formula & space group & case & functional & remark & result & experiment \\
\hline
Mg3Hg2Te5 & R3m & at 1 GPa & DFT (PBEsol) & - & volume 33 Å³/atom & - \\
Cd$_{3}$S$_{2}$Te & Imm2 & - & MS1 & - & volume 29 Å³/atom & - \\
Ti$_{2}$GeSi & Amm2 & - & PET-OMat-S (machine-learned potential) & - & elastic Debye temperature 359.5 K & - \\
Ni$_{2}$PtSe$_{6}$ & R-3 & - & rVV10 & - & bulk modulus 60 GPa & - \\
Sc$_{2}$GeSi$_{2}$ & P4/mbm & - & MACE-MPA-0 (machine-learned potential) & - & lowest optical phonon at the zone centre (negative if imaginary) 47.98 cm⁻¹ & - \\
SrMg$_{5}$N$_{2}$Sb$_{2}$ & I4/mmm & - & DFT (r2SCAN) & - & hole mass (harmonic mean over directions) 0.167 m_e; shear modulus (Hill average) 58.82 GPa; Young's modulus (Hill average) 140.7 GPa; highest zone-centre vibration of the computed cell 493.1 cm⁻¹; Poisson's ratio (Hill average) 0.196; longitudinal speed of sound in a polycrystal 5.979 km/s & - \\
Rb$_{3}$Ag$_{2}$I$_{5}$ & Immm & - & SevenNet-l3i5+D3(BJ) (machine-learned potential) & without LO-TO splitting & highest zone-center phonon frequency 123 cm-1 & - \\
TaNb$_{2}$P$_{3}$ & Imm2 & - & HISS & - & calculated band gap 0.0 eV & - \\
Mg1 Sm2 Y1 & P4mm, #99 & - & DFT (PBEsol) & - & volume 31 Å³/atom & - \\
LiHf$_{2}$Ti & P4/mmm & - & hybrid DFT (HSE06) & without LO-TO splitting & highest zone-center phonon frequency 374 cm-1 & - \\
ZrAl2 & P6/mmm & - & rMS-RPBEl & - & calculated band gap 0.0 eV & ZrAl2 (P63/mmc): band gap = 0 eV (a metal, no gap) \\
Ti$_{3}$Bi$_{2}$ & R-3m & - & hybrid DFT (HSE06) & - & volume 21 Å³/atom & - \\
Cd$_{2}$HgZnS$_{4}$ & Pmm2 & - & hybrid DFT (HSE06) & - & calculated band gap 1.7 eV & - \\
In3Ga5P2As6 & R3m & +1.6% biaxial strain in the (0001) plane, other dimensions held & DFT (r2SCAN) & - & mean distance to the nearest neighbour 2.489 Å; shortest distance from In to its first shell of neighbours 2.569 Å; longest distance from In to its first shell of neighbours 2.654 Å & - \\
Cs2SrF4 & I4/mmm & - & PBEsol+D3(BJ) & without LO-TO splitting & highest zone-center phonon frequency 441 cm-1 & - \\
La$_{4}$BiSbO$_{4}$ & Cmmm & - & HISS & - & calculated band gap 0.0 eV & - \\
RuRhP & F-43m & - & hybrid DFT (HSE06) & - & formation energy -0.7 eV/atom & - \\
HfW$_{2}$AlN$_{4}$ & P3m1 & - & mBEEF & - & density of states within about 0.2 eV of the Fermi level 0.522 states/eV per atom & - \\
TaCr$_{7}$ & I4/mmm & - & PET-OMat-S (machine-learned potential) & - & lowest optical phonon at the zone centre (negative if imaginary) 147.8 cm⁻¹ & - \\
SrMg$_{2}$Bi$_{2}$ & P-3m1 & - & DFT (PBEsol) & - & calculated band gap 0.5 eV & - \\
AgAlTe$_{2}$ & Pmn2$_{1}$ & - & r2SCAN+rVV10 & doubtful: it includes the strain energy of another functional's geometry & formation energy -0.3 eV/atom & - \\
SnGe & Pmna & +1% uniaxial strain along [010] & r2SCAN+D3(BJ) & - & calculated band gap 0.0 eV & - \\
InGa$_{3}$PSb$_{3}$ & P3m1 & - & DFT (r2SCAN) & without LO-TO splitting & highest zone-center phonon frequency 338 cm-1 & - \\
PtRh$_{5}$ & P-62m & - & DFT (PBEsol) & - & bulk modulus 292 GPa & - \\
YScIn$_{2}$N$_{4}$ & P4mm & -1% biaxial strain in the (001) plane & DFT (LDA) & - & calculated smallest direct gap 0.535 eV & - \\
NbPt$_{2}$Ni & I-4m2 & - & DFT (PBEsol) & - & density of states within about 0.2 eV of the Fermi level 0.511 states/eV per atom; mean Fermi velocity 4.158 10⁵ m/s; shear modulus (Hill average) 104.3 GPa; Young's modulus (Hill average) 276.7 GPa; elastic constant C11 356.6 GPa; elastic constant C12 233.9 GPa & - \\
Mg3BN3 & P4/mmm & -1.2% uniaxial strain along [001] & PET-OMat-S (machine-learned potential) & - & energy relative to the unstrained cell 1.041 meV/atom; uniaxial stress, positive in tension -2.553 GPa & - \\
Lu$_{3}$InS$_{6}$ & R3 & - & DFT (PBEsol) & - & volume 23 Å³/atom & - \\
CdZnSeTe & P3m1 & - & DFT (r2SCAN) & without LO-TO splitting & highest zone-center phonon frequency 221 cm-1 & - \\
Na$_{2}$La$_{4}$Ta$_{2}$S$_{11}$O & P1 & - & MACE-MPA-0+D3(BJ) (machine-learned potential) & - & formation energy -1.9 eV/atom & - \\
MnAlPb & Pnma & - & SCAN & doubtful: it includes the strain energy of another functional's geometry & formation energy 0.1 eV/atom & - \\
TaTi$_{2}$MoP$_{4}$ & Pmm2 & - & r2SCAN+D3(BJ)-ATM & - & formation energy -1.0 eV/atom & - \\